La$_{17}$GdCu$_6$O$_{36}$ (lanthanum gadolinium copper oxide) in C2/m by r²SCAN+U -> bulk modulus 129 GPa
orthorhombic perovskite ScCrO$_3$ by r²SCAN+U -> bulk modulus 217 GPa
intermetallic SmIrIn in Pnma by r2SCAN meta-GGA -> bulk modulus 115 GPa
Pr$_7$O$_8$Te$_2$ in P-4m2 by r²SCAN+D4 -> bulk modulus 78 GPa
LiIrPt3Zn3 in R-3m by r2SCAN meta-GGA -> bulk modulus 188 GPa
Ca$_2$IrGe$_3$ (calcium iridium germanide) in P6/mmm by DFT (PBEsol) -> bulk modulus 64 GPa
Hf$_4$Nb$_2$Pt$_6$In$_4$SnSb in C2 by r2SCAN meta-GGA -> bulk modulus 152 GPa
HgHf$_2$GeTe$_2$ in P6$_3$/mmc by r²SCAN+rVV10 -> bulk modulus 34 GPa
TiV2C2 in R-3m by DFT-LDA -> bulk modulus 248 GPa
Ca$_2$As$_2$O$_7$ in Fd-3m by r2SCAN meta-GGA -> bulk modulus 174 GPa
GaAl$_3$O$_6$ (gallium aluminum oxide) in Pc by r2SCAN meta-GGA -> bulk modulus 250 GPa
Li$_2$MnTe$_2$ (lithium manganese telluride) in P-3m1 by r2SCAN meta-GGA -> bulk modulus 38 GPa
Co$_4$Si$_3$B in R3 by r2SCAN meta-GGA -> bulk modulus 238 GPa
LiLaNdSbO$_6$ in P-1 by r2SCAN meta-GGA -> bulk modulus 105 GPa
CsTbMnS3 in Cmcm by r²SCAN+rVV10 -> bulk modulus 32 GPa
Ag$_2$CdSiSe$_3$S in Cm by r²SCAN+rVV10 -> bulk modulus 55 GPa